Computed values

## Al8P7As [Amm2], Hg substituting for Al (site 6 of 6), 1 in 16
HSE results
remark: doubtful
net magnetic moment of the simulation cell (spin only): 1 Bohr magnetons

## Hg2Mo2O7 [P2/c], Nb substituting for Mo, 1 in 8
PET-MAD-S 1.6 (machine-learned potential) results
substitutional energy: -1.33 eV

## CrW3 [Fm-3m]
SevenNet-l3i5 (machine-learned potential) results
lowest Γ-point phonon frequency excluding acoustic modes (imaginary reported as negative): 77.83 cm⁻¹

## GeMoZr [Pnma], (001)-oriented surface, film 4.1 angstroms in thickness
GGA-PBEsol results
surface formation energy: 2.38 J/m^2

## Ca2Rh3As [R-3m], Ag substituting for Rh, 1 in 12
SOGGA results
DOS near E_F (about ±0.4 eV): 0.511 states/eV per atom

## NbNi2 [I4/mmm]
r²SCAN results
DOS near E_F (about ±0.4 eV): 0.541 states/eV per atom

## Bi3CuLa5 [P63/mcm], Ag_{Cu} center, on 1 of 4 sublattice sites
GGA-PBEsol results
DOS near E_F (about ±0.4 eV): 1.042 states/eV per atom

## K3Mn2O8 [R-3m], neutral O vacancy (5-fold site), 26-atom cell, from the pure elements
mBEEF results
remark: doubtful: it includes the strain energy of another functional's geometry
formation enthalpy: 1.07 eV

## Ge2NiSr [Cmmm]
MACE-MPA-0 (machine-learned potential) results
E_form: -0.49 eV/atom

## MoTa2W [F-43m], neutral v_{W} center, 32-atom host supercell
MS1 results
DOS near E_F (about ±0.4 eV): 0.776 states/eV per atom

## Sn4Ge6S2Te7Se [Pm]
HSE results
energy at which optical absorption first reaches 10 per micrometre: 1.009 eV
reflectivity R(λ = 589 nm): 72.80 %
index of refraction n for 589 nm light: 5.764
imaginary refractive index (589 nm): 6.246
index of refraction n for 193 nm light: 1.198
imaginary refractive index (193 nm): 2.197

## LiBa2AgP2 [P-6m2], (11-20) surface, 11.1 Å film
HSE results
surface formation energy: 0.77 J/m^2

## GaIn5Se5Te, neutral v_{In} center (site 3 of 5) in a sheet, 36-atom host supercell
HSE results
calculated largest spacing between adjacent energy levels near the Fermi level: 1.566 eV
calculated electronic gap between occupied and empty levels: 0.000 eV

## TaAu5 [C2/m], (100) surface, 6.0 Å film
r2SCAN+SOC results
remark: doubtful: it includes the strain energy of another functional's geometry
surface formation energy: 1.07 J/m^2

## Ni2AuIn [P4/mmm], Cu substituting for Au, 1 in 8
rMS-RPBEl results
remark: doubtful: the average over energy may be far from the value at the Fermi level itself, and can even change the other way
DOS near E_F (about ±0.4 eV): 0.603 states/eV per atom

## Sc4Ni6SiGe [P-3m1]
HSE results
remark: doubtful: it includes the strain energy of another functional's geometry
E_form: -0.71 eV/atom

## Ba2LaNbO6 [C2/m], Ga substituting for Nb, 1 in 4
r²SCAN results
net magnetic moment of the simulation cell (spin only): 2 Bohr magnetons
maximum local spin moment: 0.301 Bohr magnetons

## NbRu2Ta2W [Cmmm]
GGA-PBEsol results
elastic Debye temperature θ_D: 353.5 K

## GeMn [P6/mmm], (10-10)-oriented surface, film 15.9 angstroms in thickness
DFT-LDA results
net spin moment: 1.08 μB/atom

## AgS2 [Pa-3], (001)-oriented surface, film 12.2 angstroms in thickness
DFT-LDA results
remark: doubtful: it includes the strain energy of another functional's geometry
surface formation energy: 0.44 J/m^2

## Co4Ga3Mg [R-3m], (11-20)-oriented surface, film 6.1 angstroms in thickness
HSE results
calculated band gap E_g: 0.00 eV

## Rh5Cu2 [Immm]
r2SCAN+D3(BJ) results
E_form: 0.06 eV/atom

## AlIr2SrTa [I-4m2], (100)-oriented surface, film 4.2 angstroms in thickness
GGA-PBEsol results
calculated band gap E_g: 0.00 eV

## Al4CoIr2 [R-3m]
PBEsol+DMFT results
long-time d-shell moment in the paramagnet (maximum over sites): 0.258 Bohr magnetons
maximum short-time (τ = 0) d-shell moment: 1.375 Bohr magnetons
quasiparticle mass renormalisation: 1.218

## Cd2HgSSe2 [P3m1], (11-20)-oriented surface, film 10.6 angstroms in thickness
Stillinger-Weber (force field) results
surface formation energy: 0.73 J/m^2

## AgGaGeSe4 [I-4], neutral v_{Ag} center, 56-atom supercell, referenced to the pure elements
PET-OMat-S (machine-learned potential) results
formation enthalpy: 0.62 eV

## Zr4CoGa [P4/mcc], (101) surface, 8.3 Å film
vdW-DF-C09 results
remark: doubtful: it includes the strain energy of another functional's geometry
surface formation energy: 2.13 J/m^2

## BaCo2Ga9 [P6/mmm], neutral Xe_{i} center, 24-atom supercell, referenced to the pure elements
GGA-PBEsol results
formation enthalpy: 7.63 eV

## AlGaMn2Nb2Ru2 [P-4m2]
GGA-PBEsol results
volume: 13.7 Å3/atom

## Pd5Al2 [C2/c], Pt substituting for Pd (12-fold site), 1 in 20
vdW-DF3-opt2 results
remark: doubtful: it includes the strain energy of another functional's geometry
substitutional energy: -0.11 eV

## Zr2Mo3Si4 [P21/c]
GGA-PBEsol results
E_form: -0.77 eV/atom

## Ag8In [I4/mmm], (100)-oriented surface, film 13.0 angstroms in thickness
HSE results
remark: doubtful: it includes the strain energy of another functional's geometry
surface formation energy: 0.89 J/m^2